Calculated properties

[DFT (r2SCAN)] Ta4MoFe [P-3m1, #164]: shear modulus = 66 GPa, Young's modulus = 178 GPa
[DFT (PBEsol)] Sc3TaN4 [Cmmm]: shear modulus = 187 GPa, Young's modulus = 448 GPa
[DFT (r2SCAN)] Pt3Ga7 [Im-3m]: density = 10.47 g/cm³, energy above competing phases = 9 meV/atom, cohesive energy = 4.25 eV/atom, states at Fermi level = 0.23 per eV per atom
[DFT (PBEsol)] Cu2ZrTe3 (20-1) surface [C2/m, #12]: surface energy = 0.2 J/m²
[DFT (r2SCAN)] MgAl2GeN4 [I-42m]: lattice thermal conductivity in its best direction at 300 K by the Boltzmann equation in r2SCAN = 93.66 W/(m K), rise in the lattice thermal conductivity in r2SCAN at 300 K with one isotope of each element = 13.3 %
[r2SCAN+rVV10] TlHfSe2 [P-3m1, #164]: bulk modulus = 44 GPa
[r2SCAN, at 300 K with vibrations] Y2GeS [I41/amd, #141]: volume at 300 K with vibrations by r2SCAN = 23.76 Å³ per atom
[linear response in r2SCAN] Sc3Mg2Pd3 [P4mm], spin-orbit: if heavy: electron-phonon coupling λ = 0.27